Computed values

When the gas-phase reaction AlMe3(py) → AlMe3 + pyridine (py: pyridine) is calculated with ωB97M-V//PBE0-D3(BJ) (remark: this method missed its lab check), the enthalpy of bond dissociation at 298 K is 108.1 kJ mol⁻¹, the reaction free energy at 298 K and 1 bar is 58 kJ mol⁻¹, the reaction free energy at 500 K and 1 bar is 25 kJ mol⁻¹ and the reaction free energy at 700 K and 1 bar is -7 kJ mol⁻¹.
When missing O atom near the interface of amorphous ZrO₂ with amorphous SiO₂ (5.6 Å into the amorphous ZrO2 from interface 1, at a site bonded to 3 Zr) is calculated with TASK (remark: one site in one model; the glass itself may hold the carrier; the same calculation in HSE06 missed its lab check), the Fermi level above the amorphous ZrO₂ VBM at which charge states +1 and 0 have equal formation energy is 4.24 eV.
We ran harmonic transition-state theory on optB88-vdW//rev-vdW-DF2 on the formation of Si* and Me-amd* from SiN(C(CH₃)(NCH₃))(CH₃)* on the (111) facet of Rh (Me-amd: N,N'-dimethylacetamidinate) (remark: the same calculation in rev-vdW-DF2 missed its lab check on barriers) and found that its log10 k_f(200 °C) in s⁻¹ is 9.7, its log10 k_f(300 °C) in s⁻¹ is 10.2, its log10 k_f(400 °C) in s⁻¹ is 10.6 and its log10 of the backward rate constant in site⁻¹ s⁻¹ at 300 °C and unit coverages is 9.1.
We ran PBEsol ΔSCF on r2SCAN+rVV10 geometries on an N atom (bonded to N and C, and to Cu of the surface) of intact adsorbed benzotriazole on pristine copper (111) substrate (coverage 1.14 per nm²) (remark: its lab check passed, but had no case like this) and found that its N 1s binding energy (referenced to the Fermi level, calibrated to one measured line) is 399.56 eV.
When an O atom (neighbours Ga at 1.80 Å (which has 4 O), In at 2.05 Å (6 O), In at 2.26 Å (5 O)) in a-InGaZnO (In:Ga:Zn = 1:2:1) (defect-free, quenched sample 4) is calculated with r2SCAN ΔSCF (remark: not checked against measurements; a learned potential made the glass), the ΔE_B(O 1s) with respect to the pristine-film O average is -0.43 eV.
When a (110)-oriented rock-salt MgO/BeO superlattice (2 and 2 cation planes in turn, stress-free, space group P1, pseudocubic axes a ≤ b) is calculated with DFT-LDA (remark: the same calculation in PBEsol on the r2SCAN+rVV10 structure missed its lab check; the rock-salt cell is probably only metastable), the high-frequency dielectric constant along a is 3.10, the high-frequency relative permittivity ε_∞ in the b direction is 3.10 and the high-frequency dielectric constant along c is 3.09.
When the etch step PF3(g) → F (on 1 Zr) + PF2 (on 1 O and 2 Zr) (PF3 breaking its P-F bond) on clean m-ZrO₂ (1̄11) surface (1.33 nm² cell) is calculated with HSE06-D3(BJ)//r2SCAN+rVV10 (remark: the saddle covers only a later part of the step), the calculated electronic band gap of the thin slab in the transition structure, with surface states included is 5.21 eV.
We ran r2SCAN meta-GGA on substitutional Ta on the Cd site in cubic cadmium monosulfide [F4̄3m, no. 216] (remark: the spin is unsure) and found that its number of unpaired electrons per defect of charge +3 is 0.0, its number of unpaired electrons per defect of charge +2 is 1, its number of unpaired electrons per defect of charge +1 is 2, its local magnetic moment on the Ta atom in charge state +2, within its PAW sphere is 0.63 μ_B and its local magnetic moment on the Ta atom in charge state +1, within its PAW sphere is 1.24 μ_B.
When a substrate-free layer, 1.17 nm thick, parallel to the (110) plane of cubic Nb (columbium) [Im3̄m, no. 229] (5 atomic layers) is calculated with RPBE on rescaled r2SCAN geometries, the density of states at the Fermi level is 1.38 states/(eV atom).
When CH₃CH₂CH₂CH₃ adsorbed on the Co/Si termination of CoSi(100) is calculated with r2SCAN+rVV10//rev-vdW-DF2 (remark: the same calculation in rev-vdW-DF2 missed its lab check; the slab's lower magnetic state isn't used), the E_ads (negative if bound) is -0.64 eV and the formation energy relative to CH₄(g) and H₂(g) is 1.58 eV.
We ran r2SCAN+rVV10 on AlCl₃ on GaN(101̄0) where each outermost Ga holds one OH and each outermost N holds one H (coverage 1.01 per nm², reacted: split into AlOHCl2 (with OH from the surface, on O) and Cl (on Ga), 1 Al-Cl bond opened) (remark: not checked against measurements; counts from the monomer, though the vapour can be largely dimers; other products may be lower) and found that its energy change on reactive adsorption of the gas-phase molecule (negative if exothermic) is -2.65 eV.
We ran HSE06 on r2SCAN geometries on a Ga atom (bonded to 5 O; 2.46 Å from the defect) at interstitial H (charge +1; as a hydroxyl; nearest metals Ga at 2.4 Å, Ga at 2.5 Å, Ga at 2.5 Å, Ga at 2.6 Å and Zn at 2.8 Å) in low-density amorphous structure of InGaZnO₄ at 5.24 grams per cubic centimetre (remark: such values missed their lab check; a learned potential made the glass) and found that its C_Q(⁷¹Ga) is -13.2 MHz.
We ran transition-state theory on optB88-vdW//r2SCAN+rVV10 on the reaction SiMe(NMe2)3 → SiMe(NMe2)2* + NMe2* (SiMe(NMe2)3 = tris(dimethylamino)(methyl)silane) on bare TiN(100) (1.16 nm² cell, gas at 10 Pa) (remark: r2SCAN+rVV10 missed its lab check on sticking probabilities; the product can fall back, so it assumes a further step that takes 1 s) and found that its log10(net TOF / s⁻¹) at 150 °C, without competing reactions is -5.2, its log10(net TOF / s⁻¹) at 250 °C, without competing reactions is -7.8, its log10(net TOF / s⁻¹) at 350 °C, without competing reactions is -9.5 and its log10(net TOF / s⁻¹) at 450 °C, without competing reactions is -10.7.
We ran r2SCAN meta-GGA on a Zn atom (bonded to 4 O; 3.19 Å from the defect) at interstitial H (charge -1; as a hydroxyl; nearest metals Zn at 2.5 Å, In at 2.7 Å, In at 2.7 Å, In at 2.9 Å and Ga at 3.1 Å) in amorphous In-Ga-Zn oxide (In:Ga:Zn = 4:2:3) (remark: such values missed their lab check; a learned potential made the glass; it may ionize in a larger cell; metals trap two of the electrons, and in HSE06 such forms are almost never as stable as charge +1) and found that its ⁶⁷Zn C_Q is -17.9 MHz and its electric field gradient asymmetry parameter is 0.33.
We ran HSE06 hybrid DFT on substitutional Ti on the Si site in 4H-carborundum (4H polytype, charge -1, spin 1/2, on the quasi-cubic site of Si, about C1 symmetry, nucleus: Si with 4 C at 1.83 to 1.90 Å, 3.15 Å from the atom with the most spin) (remark: not fully relaxed; sensitive to the k-mesh) and found that its ∫(ρ↑ − ρ↓) dV over the atom's Voronoi cell is 0.009 electrons, its atomic s spin population ρ_s (PAW sphere) is 0.002 electrons, its p contribution to the site's PAW-sphere spin magnetisation is 0.003 electrons and its d-orbital spin population in the atom's PAW sphere is 0.001 electrons.
We ran r2SCAN on HSE06 geometries on interstitial vanadium in diamond cubic elemental silicon (charge +1, spin 2, about D2d symmetry, nucleus: Si with 4 Si at 2.35 to 2.41 Å and 1 V at 2.74 Å, 2.74 Å from the atom with the most spin, mean of 4 alike) (remark: the ground state is unsure) and found that its ∫(ρ↑ − ρ↓) dV over the atom's Voronoi cell is 0.084 electrons.
We ran r2SCAN+rVV10//rev-vdW-DF2 on CHCHCHC* + O* -> CCHCHC* + OH* on Ru (101̄1) (remark: the same calculation in rev-vdW-DF2 missed its lab check) and found that its E_TS − E_IS, with the reactants adsorbed separately as the initial state is 1.48 eV.
We ran r2SCAN meta-GGA on the 98 O atoms in a-InGaZnO (In:Ga:Zn = 2:2:1) (defect-free, quenched sample 5) (remark: such values missed their lab check; a learned potential made the glass) and found that its mean abs(C_Q) of O-17 over all sites is 3.70 MHz, its site-averaged magnitude of the ¹⁷O NMR quadrupolar coupling C_Q (54 sites with 3 metal atoms in the first coordination shell) is 4.65 MHz and its site-averaged magnitude of the ¹⁷O NMR quadrupolar coupling C_Q (44 sites with 4 metal atoms in the first coordination shell) is 2.53 MHz.
We ran r2SCAN ΔSCF on r2SCAN+rVV10 geometries on a Ru atom (in C5H5Ru; bonded to 5 C, and to 4 Mo of the surface) of the adsorbed product of the step RuCp2 → Ru(C5H5)* + C5H5* on pristine molybdenum (110) substrate (coverage 0.89 per nm²) (remark: not checked against measurements; the product may have lower forms; less sure for a transition metal in a compound) and found that its core-level Ru 3d5/2 binding-energy shift (relative to Ru bonded to 10 C in gaseous RuCp2, after adding the adsorbate-free surface's work function) is -1.56 eV, its initial-state part of the Ru 3d5/2 shift (relative to Ru bonded to 10 C in gaseous RuCp2, after adding the adsorbate-free surface's work function) is 1.51 eV and its final-state (screening) part of the Ru 3d5/2 shift (relative to Ru bonded to 10 C in gaseous RuCp2, after adding the adsorbate-free surface's work function) is -3.07 eV.
When the reaction [C2H3O2]* + Hf(NO3)4 → NO3* + [C2H3O2]Hf(NO3)3* at a full inhibitor layer of acetic acid (bound by AcOH → C2H3O2* + ½ H2; 7.4 per nm²) on bare W(110) (1.48 nm² cell, gas at 10 Pa) is calculated with transition-state theory on rev-vdW-DF2//r2SCAN+rVV10 (remark: not checked against measurements; from a constrained structure, not a true saddle; its electronic state is in doubt; the adsorbed precursor is ionized, so this holds only at about one per cell; the final products' energy is unknown; with estimated vibrations), the log10(net TOF / s⁻¹) at 150 °C, without competing reactions is -47.2, the log10(net TOF / s⁻¹) at 250 °C, without competing reactions is -38.7 and the log10(net TOF / s⁻¹) at 350 °C, without competing reactions is -32.9.
When the reaction Co* + 2 Cl* + CH3CN(g) → Co vacancy + CoCl2(CH3CN)(g) at a top Co atom (originally bonded to 5 Cl) on CoCl₂ (101̄4) (1.49 nm² cell) is calculated with r2SCAN+rVV10 (remark: not checked against measurements), the overall ΔE per removed atom is 1.83 eV.
When an O atom (bonded to 1 In and 2 Zn; 3.56 Å from the defect) at interstitial H (charge -1; as H on metal; nearest metals Zn at 1.7 Å, Zn at 1.7 Å, Zn at 2.9 Å, In at 2.9 Å and Zn at 3.1 Å) in amorphous In-Zn oxide (In:Zn = 1:3) is calculated with r2SCAN meta-GGA (remark: such values missed their lab check; a learned potential made the glass; usually not the lowest form at this charge), the electric quadrupole coupling constant C_Q of the O-17 nucleus is 3.71 MHz and the electric field gradient asymmetry parameter is 0.73.
We ran HSE06 hybrid DFT on an O vacancy with added H near the interface of amorphous HfO2 on amorphous InGaZnO4 (1.0 Å into the amorphous InGaZnO4 from interface 1) (remark: one site in one model; one charge is only metastable; the passivant doesn't stay bonded at the defect; includes a wider rearrangement of the stack; its depth differs with its charge; this method missed its lab check) and found that its Fermi level above the amorphous InGaZnO₄ VBM at which charge states +1 and 0 have equal formation energy is 4.53 eV and its Fermi level above the amorphous InGaZnO₄ VBM at which charge states +1 and -1 have equal formation energy is 3.76 eV.
When a Ga atom (neighbours O at 1.85, 1.88, 1.92, 1.92 and 2.09 Å; nearest metal Ga at 2.88 Å; 4.54 Å from the defect) at an O vacancy (charge +1; the missing O was bonded to 2 Ga; nearest metals Ga at 1.7 Å, Ga at 1.9 Å, Ga at 3.0 Å, Ga at 3.5 Å and Ga at 3.6 Å) in amorphous-phase Ga₂O₃ is calculated with LAK on r2SCAN geometries (remark: a learned potential made the glass; this form is never the stable one in HSE06), the s contribution to the local spin moment in the PAW sphere is 0.001 electrons, the p spin population ρ_p inside the atom's PAW sphere is 0.000 electrons and the d-projected spin population within the atomic PAW sphere is 0.001 electrons.
When Si3Ge (P-4m2) with Te on 2.08% of the Si sites (7.5×10²⁰ cm⁻³) (ordered alloy, periodic array of neutral dopants, site beside 2 Si and 2 Ge, at the undoped r2SCAN lattice, site symmetry mm2, no spin-orbit coupling) is calculated with HSE06 on r2SCAN geometries (remark: not checked against measurements; another form is close in energy, and other methods may prefer it), the ε_F − ε_c for rigid undoped-host bands at matched electron concentration is 0.540 eV and the electronic density of states at E_F from the undoped band structure, rigidly filled with the same number of conduction electrons is 6.8e+21 per eV per cm³.
We ran PBE0-D3(BJ)//ωB97X-D3(BJ) on the gas-phase ion-pair formation e⁻ + W(NtBu)2 → W(NtBu)⁻ + NtBu⁺ (rearranged) + e⁻ (remark: not checked against measurements) and found that its thermodynamic threshold energy at 0 K is 10.64 eV.
Measurements on PtTe2 (P-3m1) find a = 4.018, c = 5.212 Å (CdI2 type). We ran r2SCAN meta-GGA on 1T-platinum ditelluride (remark: without dispersion, so weakly bound layers or chains may lie too far apart) and found that its unit-cell parameter a is 4.047 Å and its c-axis length is 5.510 Å.
We ran r2SCAN-D4 on a saddle from the learned potential OrbMol-v2 on the gas-phase insertion Zn(CH3)2 + SiCl2 → Zn(SiCl2CH3)(CH3) (remark: not checked against measurements; DFT didn't confirm this saddle) and found that its relative electronic energy ΔE of the singlet TS (separated reactants as zero) is -37.0 kJ mol⁻¹.
We ran B2GP-PLYP-D3(BJ)//ωB97X-D3(BJ) on the gas-phase ion-pair dissociation e⁻ + SeF₆ → SeF₅⁺ + F⁻ + e⁻ (remark: not checked against measurements) and found that its thermodynamic threshold energy at 0 K is 11.09 eV.
When ABC-type thermal ALD of Ir on Ir(111) (A = IrCl(CO)₃, B = O₃, C = H₂) (doses: 10 Pa for 2 s then 100 Pa for 10 s then 100 Pa for 10 s, with 5 s purges) is calculated with a mean-field microkinetic model on optB88-vdW//rev-vdW-DF2 (worse than guessing on published processes) (remark: this model missed its lab check; the model has no sink for the precursor's carbon, so any that stays limits growth), the lower bound of the atomic layer deposition temperature window, scanned over 50–400 °C is 100 °C.
We ran r2SCAN+rVV10 on Ag_3 cluster on uncovered β-Si₃N₄(0001) (lowest heaped or upright form) (remark: the surface is metastable, as it has a lower form) and found that its shortest Ag-Ag bond length in the cluster is 2.61 Å, its distance to the nearest surface N atom is 2.20 Å, its net atomic charge summed over the cluster, Bader method is 0.38 e, its μ_spin(cluster), Hirshfeld is 0.4 μ_B and its adhesion energy relative to the free cluster frozen in its supported geometry (positive = bound) is 3.81 eV.
We ran r2SCAN meta-GGA on substitutional As on the O site in bixbyite yttrium sesquioxide and found that its nearest-neighbour As–O distance, charge state +5 is 1.78 Å, its As dopant offset from the lattice site at q = +5 is 2.23 Å, its nearest-neighbour As–O distance, charge state +3 is 1.85 Å, its As dopant offset from the lattice site at q = +3 is 2.19 Å, its nearest-neighbour As–O distance, charge state +1 is 1.92 Å and its As dopant offset from the lattice site at q = +1 is 1.36 Å.